Computed values

compound	symmetry	case	functional	remark	result
monoclinic Ga2O3	-	beryllium-iron pair (Be_Ga–Fe_Ga), lowest-energy structure taken separately for each charge	HSE06	the supercell may bias an open shell's anisotropy; not checked against measurements	slope of the formation energy with tensile biaxial strain in the (001) plane (charge 0) 193 meV/%; slope of the formation energy with tensile strain under uniaxial stress along [100] (charge 0) 26 meV/%
GaSb (F-43m) with 6.25% of the Ga atoms replaced by Zn (1.1×10²¹ cm⁻³)	-	without spin-orbit coupling, r2SCAN+rVV10 cell size and shape kept as before doping, periodically spaced neutral dopants	HSE06 on r²SCAN geometries	not checked against measurements	Fermi level below the valence band edge 0.378 eV; Fermi level below the conduction band edge 1.211 eV
amorphous In-Zn oxide (In:Zn = 2:1)	-	O atom (bonded to 4 In; 3.09 Å from the defect) at an O vacancy (charge +2; the missing O was bonded to 3 In and 1 Zn; nearest metals In at 2.3 Å, In at 2.3 Å, In at 2.6 Å, Zn at 2.7 Å and In at 3.3 Å)	HSE06 on r²SCAN geometries	such values missed their lab check; a learned potential made the glass; includes a lasting rearrangement of the glass	quadrupole coupling C_Q of ¹⁷O 2.63 MHz
the reaction AlH(CH3)2Cl* → AlH(CH3)Cl* + CH3* on Al-terminated NiAl(100)	-	-	harmonic transition-state theory on optB88-vdW//rev-vdW-DF2	the same calculation in rev-vdW-DF2 missed its lab check on barriers; the path may not begin at the reactant's pose; no saddle, as the path falls straight to the products	log10 of the backward rate constant in s⁻¹ (300 °C, per site at unit coverages) 7.0
hydroxyl-terminated hexagonal La2O3(0001) with a surface OH density of 10.0 nm⁻²	-	N atom (in C6H19N3OTa; bonded to 2 C and Ta; accepting an H bond from O; one of 2 alike) of the adsorbed product of the step O-Ta(NMe2)4* + H2O → O-Ta(NMe2)3(OH)* + HNMe2 (earlier: Ta(NMe2)5 binds at O-H and loses NMe2 as HNMe2), adsorption density 0.83 nm⁻²	r²SCAN on r²SCAN+rVV10 geometries	one of several forms of this termination; the surface is metastable, as it has a lower form; the product may have lower forms; a little less sure, as it converged slowly	Bader charge of N (with the core hole, counting its charge) -1.21 e; adsorbate's gain of Bader electrons with the core hole (which overstates the charge transfer) 0.17
gaseous SiFI2	-	name: fluorodiiodosilyl radical	binary-encounter-Bethe (BEB) theory on G0W0 levels//ωB97X-D3(BJ)	this method missed its lab check	peak total electron-impact ionization cross section 14.6 Å²
CH3CH2I* dissociation to C2H5* + I* on CO/Rh(111) with 9.9 CO species/nm²	-	lateral cell area: 1.01 nm²	harmonic transition-state theory on RPBE//rev-vdW-DF2	any barrier to entering the layer is left out	log10 of the reaction probability per collision from the gas (300 °C, if the layer doesn't block it) -23.1
In-Ga-Zn oxide (amorphous, 3:2:1 metal atomic ratio)	-	Zn atom (bonded to 4 O; 1.88 Å from the defect) at an O vacancy with one H 6.8 Å away (charge +1; as H on metal; the missing O was bonded to 2 In, 1 Ga and 1 Zn; the metals nearest to the vacant site are Zn at 1.9 Å, In at 1.9 Å, Ga at 2.3 Å, In at 2.5 Å and In at 3.4 Å)	LAK on r²SCAN geometries	such values missed their lab check; a learned potential made the glass; includes a lasting rearrangement of the glass	quadrupole coupling C_Q of ⁶⁷Zn 30.3 MHz
reaction chd* → cyclo[CH2CHCHCHCHCH]* + H* on Mo(110) precovered with 8.0 Cl per nm²	-	1.12 nm² cell, chd: 1,3-cyclohexadiene	harmonic transition-state theory on rev-vdW-DF2	this method missed its lab check on clean surfaces' barriers; the barrier may be too low, as DFT didn't follow the whole path; may be too fast, as any rise to the separated fragments isn't counted	log10 of the forward rate constant in s⁻¹ (200 °C) 0.9; log10 of the forward rate constant in s⁻¹ (300 °C) 2.8; log10 of the forward rate constant in s⁻¹ (400 °C) 4.2; log10 of the reaction probability per collision from the gas (300 °C, if the layer doesn't block it) -10.0
rhombohedral BaO3Ti	-	platinum dopant on a barium site	HSE06	-	zero phonon line (electron capture at charge +1) 2.46 eV; relaxation energy (electron capture at charge +1) 1.11 eV; mean phonon energy (electron capture at charge +1) 69 meV; lower bound on the Huang Rhys factor (electron capture at charge +1) 16.2; classical barrier to nonradiative capture (electron capture at charge +1) 0.40 eV; emission peak if radiative (electron capture at charge +1) 1.34 eV
CN4Si2	Aea2	ruthenium dopant on a carbon site	DD-RSH-CAM	-	distance from the Ru atom to its nearest neighbour, N (charge -1) 1.73 Å; displacement of the Ru atom from the lattice site (charge -1) 1.20 Å; distance from the Ru atom to its nearest neighbour, N (charge -2) 1.76 Å; displacement of the Ru atom from the lattice site (charge -2) 1.26 Å; distance from the Ru atom to its nearest neighbour, N (charge -4) 1.87 Å; displacement of the Ru atom from the lattice site (charge -4) 1.80 Å
BPSG with an atomic ratio B:P:Si = 3:2:14 (modeled as Si28B6P4O75)	-	reaction P-O + H2S → P-SH + H-O of one molecule with one P-O bond, one 1.58 Å P–O bond chosen for a low transition state, attacked P bonded to 4 O, leaving O bonded to 1 P and 1 Si at 131° to the bond, in the product	r²SCAN+rVV10	the glass is a bond-switching model	distance from the attacked P to the leaving O 3.37 Å; distance from the attacked P to the molecule's S 2.04 Å; distance from the molecule's S to the transferred H 4.35 Å; distance from the leaving O to the transferred H 1.00 Å
B2Ti	P6/mmm	added Mo atom, kick-out configuration on an Ti site	r2SCAN	-	Bader charge of Mo 0.86 e; magnetic moment of Mo 0 μB; relaxation volume 20.8 Å³; shortest Mo-B distance 2.32 Å; shortest Mo-Ti distance 2.45 Å
silicon-rich amorphous SiN:H network in which H makes up 13% of the atoms (Si52N56H16 cell)	-	reaction Si-Si + HCl → Si-Cl + H-Si of one molecule with one Si-Si bond, at one 2.43 Å bond picked for a low transition state, with the attacked Si bonded to 1 H, 2 N and 1 Si, and the leaving Si to 3 N and 1 Si at angles of 91°, 98° and 145° to the bond	r²SCAN+rVV10	the glass is a bond-switching model	zero-point correction to the energy of the molecule beside the bond before it reacts (relative to the free gas and the empty glass) 0.06 eV; zero-point correction to the transition-state energy (relative to the free gas and the empty glass) -0.02 eV; zero-point correction to the reaction energy (from the free gas and the empty glass) 0.12 eV
In-Ga-Zn oxide (amorphous, 2:3:1 metal atomic ratio)	-	In atom (bonded to 6 O at 2.14 to 2.45 Å), defect-free, melt-quenched sample 8	r²SCAN with semicore states	such values missed their lab check, which had only other elements; a learned potential made the glass	quadrupole coupling C_Q of ¹¹⁵In 233 MHz
perovskite-phase SrZrO3 with Y occupying 1 of the Zr sites and F occupying 1 of the O sites in 8 formula units	-	most favorable arrangement found, cell and ions relaxed, space group P1, referred to pseudo-cubic axes a ≤ b ≤ c	r²SCAN+rVV10	not checked against measurements	lattice constant a 4.119 Å; lattice constant b 4.120 Å; lattice constant c 4.122 Å; volume per formula unit 69.95 Å³; mean bond angle at the anions that join octahedra 154.1 degrees; largest deviation of a cell angle from 90° 0.6 degrees